According to PET-OMat-S (machine-learned potential), Ni2Pd4Fe8CuMn (I4/mmm, no. 139) has a bulk modulus of 117 GPa.
According to MACE-MPA-0 (machine-learned potential), Sc4IrCu2Zn (R-3m) has a bulk modulus of 93 GPa.
At the MACE-MPA-0 (machine-learned potential) level, Rh4Cr3 (C2/m, no. 12) shows a bulk modulus of 183 GPa.
At the PET-MAD-S 1.6 (machine-learned potential) level, Pb5Se5S (C2/m, no. 12) shows a bulk modulus of 40 GPa.
According to PBEsol, AuYSi (P-62m, no. 189) has a bulk modulus of 115 GPa.
At the MACE-MPA-0 (machine-learned potential) level, Zr3Ni4Si3Ge (Imm2) shows a bulk modulus of 164 GPa.
According to MACE-MPA-0+D3(BJ) (machine-learned potential), ZrTiI4 (Cm) has a bulk modulus of 22 GPa.
At the PET-OMat-S (machine-learned potential) level, FeCo2Ni5 (Cmmm) shows a bulk modulus of 184 GPa.
At the HSE06 level, IrMnSi2 (C2/m, no. 12) shows a bulk modulus of 276 GPa.
According to PBEsol, Cu3Ti2Si (P6_3/mmc, no. 194) has a bulk modulus of 164 GPa.
At the PET-OMat-S (machine-learned potential) level, CoPt (P4/nmm) shows a bulk modulus of 208 GPa.
According to r2SCAN, Ba4Se3Te (I4/mmm) has a bulk modulus of 36 GPa.
According to PBEsol, InNi8Sc3 (P3m1, no. 156) has a bulk modulus of 161 GPa.
According to rVV10, Ca6S2OCl6 (P-31m) has a bulk modulus of 29 GPa.
At the PET-MAD-S 1.6 (machine-learned potential) level, IrRh5Al8 (P2/m) shows a bulk modulus of 159 GPa.
According to MACE-MPA-0 (machine-learned potential), Au5V (P2/m, no. 10) has a bulk modulus of 128 GPa.
At the SG4 level, ZrIn3Y3Te8 (R-3m, no. 166) shows a bulk modulus of 28 GPa.
According to PET-MAD-S 1.6 (machine-learned potential), ZrHf3Mg3 (P6_3/m, no. 176) has a bulk modulus of 67 GPa.
According to PBEsol, Zn6Ca5Sr (Cmmm, no. 65) has a bulk modulus of 36 GPa.
At the SevenNet-l3i5 (machine-learned potential) level, Mn2PtNi5La4Si8 (I-42m, no. 121) shows a bulk modulus of 104 GPa.
According to MACE-MPA-0 (machine-learned potential), FeCo4Ni3 (R3m) has a bulk modulus of 190 GPa.
According to PBEsol, Rb2GeBr2I2 (I4/mmm, no. 139) has a bulk modulus of 16 GPa.
At the SevenNet-0 (machine-learned potential) level, Pd2Fe5MnTi8 (I4/mmm, no. 139) shows a bulk modulus of 175 GPa.
According to rev-vdW-DF2, PbGeSe2 (Cm, no. 8) has a bulk modulus of 27 GPa.